{"formula": "gaseous WCl2(NH2)⁻", "case": "triplet, anion of: amidodichlorotungsten", "xc": "ωB97X-D3(BJ)", "remark": "a ground state's spin is unsure", "Hirshfeld charge on the W atom [e]": -0.12, "Hirshfeld charge on each Cl atom [e]": -0.34, "Hirshfeld charge on the amido ligand [e]": -0.20, "Hirshfeld spin population on the W atom": 1.79, "Hirshfeld spin population on each Cl atom": 0.08, "Hirshfeld spin population on the amido ligand": 0.05}
{"formula": "wurtzite AlN", "case": "oxygen interstitial (Oᵢ), charge state 0", "xc": "r2SCAN meta-GGA", "remark": "such values missed their lab check, which had only other elements", "initial-state Al 2p binding-energy shift from the perfect crystal (one atom 4.0 Å from the defect's centre) [eV]": -0.19}
{"formula": "amorphous Al2O3 with 7.2 OH per nm²", "case": "MoCl5 adsorbed on a full inhibitor layer of bis(dimethylamino)dimethylsilane (bound by SiMe2(NMe2)2 + H* → SiC4H12N* + C2H7N; 1.8 per nm²), 1.11 nm² cell, gas at 10 Pa", "xc": "transition-state theory on optB88-vdW//r2SCAN+rVV10", "remark": "not checked against measurements; it binds more strongly between the inhibitors; one patch of a glass that a learned potential made; the slab has a lower form; with estimated vibrations", "log10 of the equilibrium fractional coverage by the intact molecule, ignoring reactions (400 °C)": -7.3}
{"formula": "beta-MoSi₂", "case": "iodine incorporated on the silicon sublattice (ISi)", "xc": "DD-RSH-CAM", "remark": "an unsure finite-size correction; a charge may not be stable; this method missed its lab check", "transition level above valence band (+3/+2) [eV]": 0.16, "transition level below conduction band (+3/+2) [eV]": 0.20, "transition level above valence band (+2/+1) [eV]": 0.20, "transition level below conduction band (+2/+1) [eV]": 0.17, "transition level above valence band (+1/-1) [eV]": 0.29, "transition level below conduction band (+1/-1) [eV]": 0.07}
{"formula": "Hf₀.₅Zr₀.₅O₂ (polar orthorhombic Pca2₁) doped with Y on 12.5% of the cation sublattice and charge-balanced by vacancies on 3.12% of O sites", "case": "no applied stress, one SQS realization with cell contents Hf₁₄Zr₁₄Y₄O₆₂", "xc": "DFT-LDA", "mean static permittivity (at fixed strain)": 25.1, "static permittivity along the long axis a (at fixed strain)": 20.9, "static permittivity along b (at fixed strain)": 25.0, "static permittivity along the polar axis c (at fixed strain)": 29.3}
{"formula": "interstitial O near the a-Al₂O₃/a-InGa₃Zn₂O₈ interface", "case": "2.9 Å into the amorphous Al2O3 from interface 2, bonded to 4 Al at charge +2, bonded to 3 Al at charge -2, Fermi level at the VBM of amorphous InGa3Zn2O8, against O2 molecules", "xc": "HISS", "remark": "one site in one model; not checked against measurements", "formation energy (charge +1) [eV]": 0.01, "formation energy (charge 0) [eV]": 0.98, "formation energy (charge -1) [eV]": 3.71, "formation energy (charge -2) [eV]": 5.99}
{"formula": "amorphous Ga-Zn oxide (Ga:Zn = 1:5)", "case": "Zn atom (neighbours O at 1.97, 1.98, 2.01 and 2.02 Å; nearest metal Zn at 3.03 Å; 2.3 Å from the defect) at an O vacancy holding two H (charge +1; as two H on metals; the missing O was bonded to 2 Ga and 1 Zn; nearest metals Ga at 1.7 Å, Zn at 1.8 Å, Ga at 2.9 Å, Zn at 3.5 Å and Zn at 3.5 Å)", "xc": "LAK on r2SCAN geometries", "remark": "a learned potential made the glass; the isotropic part lacks core polarization; this form is never the stable one in HSE06", "isotropic ⁶⁷Zn hyperfine coupling [MHz]": -14.5, "principal ⁶⁷Zn hyperfine value (smallest in size) [MHz]": -12.2, "principal ⁶⁷Zn hyperfine value (middle in size) [MHz]": -15.2, "principal ⁶⁷Zn hyperfine value (largest in size) [MHz]": -16.2}
{"formula": "isolated V atom on suspended graphene with a 555-777 reconstructed double vacancy", "case": "in its adsorbed configuration", "xc": "r2SCAN+rVV10", "remark": "this method missed its lab check", "distance from the sheet's mid-plane [Å]": 1.52}
{"formula": "unmodified (001) face of monoclinic-phase HfO₂", "case": "etch step CHF3(g) → CHF2 (on 1 Hf and 1 O) + F (on 2 Hf) (CHF3 breaking its C-F bond), in-plane supercell area: 1.06 nm2", "xc": "rev-vdW-DF2//r2SCAN+rVV10", "remark": "not checked against measurements; the surface is metastable, as it has a lower form", "adsorption energy before reaction (negative if bound) [eV]": -0.46, "reaction energy (from the separated reactants to the product) [eV]": -2.83}
{"formula": "oxygen vacancy near the HfO₂/Si(001) interface", "case": "defect 3.8 Å deep in amorphous HfO₂ from its interface (no. 1) with the top surface of (001)-oriented Si, at a site bound to 4 Hf", "xc": "r2SCAN meta-GGA", "remark": "one site in one model; not converged with the cell's size; a lower structure may be missing; the same calculation in HSE06 missed its lab check", "effective correlation energy U (charge +1) [eV]": -0.15}
{"formula": "amorphous Ga-Zn-O with Ga:Zn = 2:1", "case": "Zn atom (neighbours O at 1.91, 1.94, 1.97 and 2.02 Å; nearest metal Ga at 2.97 Å; 4.32 Å from the defect) at an O vacancy (charge +1; the missing O was bonded to 2 Ga and 1 Zn; nearest metals Ga at 1.8 Å, Zn at 2.4 Å, Ga at 3.0 Å, Ga at 3.1 Å and Ga at 3.2 Å)", "xc": "HSE06 on r2SCAN geometries", "remark": "not checked against measurements; a learned potential made the glass; the isotropic part lacks core polarization; this form is never the stable one in HSE06", "isotropic ⁶⁷Zn hyperfine coupling [MHz]": 7.8, "principal ⁶⁷Zn hyperfine value (smallest in size) [MHz]": 7.2, "principal ⁶⁷Zn hyperfine value (middle in size) [MHz]": 7.3, "principal ⁶⁷Zn hyperfine value (largest in size) [MHz]": 9.0}
{"formula": "ordered In₀.₁₂₅Al₀.₈₇₅N", "sg": "Cm", "case": "beryllium incorporated on the indium sublattice (BeIn), ordered structure, atoms exchanged with the bulk elements", "xc": "r2SCAN with HSE06 band edges", "remark": "not checked against measurements", "formation energy with Fermi level in mid gap [eV]": -1.56, "most stable charge with Fermi level in mid gap [e]": -1}